According to r2SCAN+U, MnNi$_{2}$GeO$_{6}$ (No. 146) (at 300 K) has a median free path (heat carriers) of 72 nm, a median speed (heat carriers) of 4.2 km/s and a median lifetime (heat carriers) of 14 ps.
According to r2SCAN meta-GGA, TiGeSi (No. 15) (at 300 K) has a median free path (heat carriers) of 35 nm, a median speed (heat carriers) of 3.5 km/s and a median lifetime (heat carriers) of 9.4 ps.
At the r2SCAN+rVV10 level, Tl3Sc3PaS8 (R-3m) (at 600 K) shows a median free path (heat carriers) of 3.0 nm, a median speed (heat carriers) of 1.6 km/s and a median lifetime (heat carriers) of 2.0 ps.
At the r2SCAN+rVV10 level, Sn$_{5}$Se$_{7}$ (tin selenide) (No. 12) (at 300 K) shows a median free path (heat carriers) of 6.3 nm, a median speed (heat carriers) of 1.3 km/s and a median lifetime (heat carriers) of 4.8 ps.
At the r2SCAN+rVV10 level, K2PdAs2 (Cmcm) (at 300 K) shows a median free path (heat carriers) of 18 nm, a median speed (heat carriers) of 1.8 km/s and a median lifetime (heat carriers) of 9.1 ps.
According to r2SCAN+rVV10, InAl2Sb3 (Cc) (at 600 K) has a median free path (heat carriers) of 270 nm, a median speed (heat carriers) of 2.3 km/s and a median lifetime (heat carriers) of 110 ps.
According to r2SCAN+rVV10, RbEuSiS4 (P212121) (at 300 K) has a median free path (heat carriers) of 21 nm, a median speed (heat carriers) of 1.8 km/s and a median lifetime (heat carriers) of 11 ps.
At the r2SCAN meta-GGA level, CuAlS$_{2}$ (copper aluminum sulfide) (No. 115) (at 600 K) shows a median free path (heat carriers) of 65 nm, a median speed (heat carriers) of 3.1 km/s and a median lifetime (heat carriers) of 17 ps.
According to r2SCAN+rVV10, Cs$_{2}$MnTe$_{2}$ (cesium manganese telluride) (No. 72) (at 300 K) has a median free path (heat carriers) of 13 nm, a median speed (heat carriers) of 1.3 km/s and a median lifetime (heat carriers) of 7.2 ps.
At the r2SCAN+rVV10 level, SrCaZnSb$_{2}$ (strontium calcium zinc antimonide) (No. 36) (at 300 K) shows a median free path (heat carriers) of 15 nm, a median speed (heat carriers) of 1.8 km/s and a median lifetime (heat carriers) of 8.3 ps.
At the r2SCAN meta-GGA level, RuScSbO$_{6}$ (No. 102) (at 300 K) shows a median free path (heat carriers) of 91 nm, a median speed (heat carriers) of 3.7 km/s and a median lifetime (heat carriers) of 20 ps.
According to r2SCAN meta-GGA, CsCl-type RuSi (No. 221) (at 600 K) has a median free path (heat carriers) of 7.3 nm, a median speed (heat carriers) of 3.7 km/s and a median lifetime (heat carriers) of 2.3 ps.